We ran harmonic transition-state theory on rev-vdW-DF2 on TaF5* → TaF4* + F* on the Al-terminated Al3Ta(110) surface (remark: this method missed its lab check on barriers) and found that its log10 of the forward rate constant in s⁻¹ (200 °C) is 11.8, its log10 of the forward rate constant in s⁻¹ (300 °C) is 12.0, its log10 of the forward rate constant in s⁻¹ (400 °C) is 12.1, its log10 of the backward rate constant in s⁻¹ (300 °C, per site at unit coverages) is 9.9 and its log10 of the reaction probability per collision from the gas (300 °C) is 0.0.
When Y in place of Hf at the 180° domain wall on (010) in polar orthorhombic (Pca21) HfO2 (with the tetragonal pattern reversed and the polar layers in register, which is locally Pbca, at +1% biaxial strain across the polar axis, charge -1, defect at (0, 0, 0) of the non-polar parent's cell, one defect per 53 Å² of wall) is calculated with r²SCAN+rVV10 (remark: not checked against measurements; uncorrected for its images' field, which can attract the wall), the binding energy to the wall (positive if they attract) is 0.050 eV and the size of its energy difference between the two domains is 0.000 eV.
When CH3CH2CH adsorbed on the Ir(211) surface is calculated with rev-vdW-DF2, the net Bader charge on the adsorbate is -0.16 e, the work function change on adsorption (one adsorbate per 1.09 nm²) is -0.34 eV and the highest harmonic wavenumber of the adsorbate is 3007 cm-1.
When an O atom (bonded to 2 In and 2 Zn; 3.32 Å from the defect) at interstitial H (charge -1; as a hydroxyl; nearest metals Ga at 2.5 Å, Ga at 2.5 Å, Ga at 2.8 Å, Ga at 2.9 Å and In at 3.0 Å) in a-InGaZnO4 is calculated with DFT-r2SCAN (remark: not checked against measurements; a learned potential made the glass; metals trap two of the electrons, and in HSE06 such forms are almost never as stable as charge +1; includes a lasting rearrangement of the glass; without the cell's charged background, about 0.2 eV higher per unit of positive charge; with the core hole its sign may differ), the initial-state O 1s binding-energy shift (relative to its element's mean in the defect-free film) is -0.03 eV and the initial-state O 1s binding-energy shift (relative to the same atom without the defect) is -0.33 eV.